crystal; system; method; remark; result
monolayer HfS2 on a polar monolayer of CuBiP2S6; √3×√3 on 1×1 cells, rotated by 30°, the polar layer strained to fit, the polar layer's dipole away from HfS2, which lies on its side without the Cu; r2SCAN+rVV10; not checked against measurements; "interlayer binding energy 15.85 meV Å⁻²; interlayer distance between facing atomic planes 3.110 Å; electrostatic potential offset of the upper vacuum from the lower vacuum -0.327 V; interlayer electron transfer (polar layer → HfS2) 1.22 ×10¹² cm⁻²"
stack of 5 WS2 monolayers in AbA BcB CaC BcB CbC order; atomic planes listed from the bottom, A/B/C for anions and a/b/c for cations; optB86b-vdW; "not checked against measurements; this method probably binds layers somewhat too strongly"; binding energy per interface between layers 25.18 meV Å⁻²
bilayer of GaSe-type Ga2SSe (S-Ga-Ga-Se from the bottom) on HfS2 sliding from AbC AccA to AbC BaaB stacking; site letters run upward, cations lowercase and anions uppercase, layers constrained to equal in-plane lattice constants; optB86b-vdW; "not checked against measurements; sensitive to the choice of valence shells"; "interlayer binding energy (in AbC AccA stacking) 20.08 meV/Å²; sliding barrier per unit cell out of AbC AccA stacking 18.28 meV per unit cell; area-normalised sliding barrier out of AbC AccA stacking 1.586 meV Å⁻²; E_barrier for interlayer sliding out of AbC BaaB stacking 8.40 meV per unit cell; interlayer shear strength (τ_max) starting from AbC AccA stacking 338 MPa"
3-layer stack of MoSi2N4 in AbBcBbA BaAcAaB AbBcBbA stacking; atomic planes listed from the bottom, A/B/C for anions and a/b/c for cations; rev-vdW-DF2; "not checked against measurements; this method probably binds layers somewhat too strongly"; binding energy per interface between layers 25.44 meV Å⁻²
5-layer stack of BN in Ab Bc Cb Ac Ca stacking; atomic planes listed from the bottom, A/B/C for anions and a/b/c for cations; optB86b-vdW; "not checked against measurements; this method probably binds layers somewhat too strongly"; binding energy per interface between layers 25.43 meV Å⁻²
a 4-layer stack of InSe in AbbA BccB CaaC AccA stacking; sites lettered from the bottom, anions in capitals; optB86b-vdW; "not checked against measurements; sensitive to the choice of valence shells"; binding energy per interface between layers 18.72 meV Å⁻²
4-layer stack of H-MoTe2 in AbA BcB CaC AbA stacking; atomic planes listed from the bottom, A/B/C for anions and a/b/c for cations; optB86b-vdW; "not checked against measurements; sensitive to the choice of valence shells"; binding energy per interface between layers 24.89 meV Å⁻²
5-layer WSe2 with stacking order AbA-CaC-AbA-BcB-CbC; atomic planes listed from the bottom, A/B/C for anions and a/b/c for cations; optB86b-vdW; "not checked against measurements; sensitive to the choice of valence shells"; binding energy per interface between layers 24.98 meV Å⁻²
a 5-layer stack of MoS2 in AbA CaC BcB CbC BaB stacking; sites lettered from the bottom, anions in capitals; optB86b-vdW; "not checked against measurements; this method probably binds layers somewhat too strongly"; binding energy per interface between layers 25.25 meV Å⁻²
an antiparallel bilayer of CdI2-type ZnBr2 on PtSe2 sliding from AbC AcB to AbC BaC stacking; sites lettered from the bottom, anions in capitals, strained to a common lattice; DFT (LDA); "not checked against measurements; the LDA lacks long-range dispersion"; layer–layer binding energy per unit area, AbC BaC stacked 9.21 meV Å⁻²
heterostructure of monolayer HfS2 on polar monolayer CuGaP2Se6; polar layer strained into a √3×√3 on 1×1 coincidence cell at 30° rotation, its side without copper facing HfS2 and its dipole pointing the opposite way; rev-vdW-DF2; "not checked against measurements; sensitive to the choice of valence shells"; "interlayer binding energy 19.04 meV Å⁻²; interlayer distance between facing atomic planes 3.080 Å"
monolayer HfS2 on a polar monolayer of CuInP2S6; √3×√3 on 1×1 cells, rotated by 30°, the polar layer strained to fit, the polar layer's dipole towards HfS2, which lies on its side with the Cu; optB86b-vdW; "not checked against measurements; this method probably binds layers somewhat too strongly"; interlayer binding energy 21.98 meV Å⁻²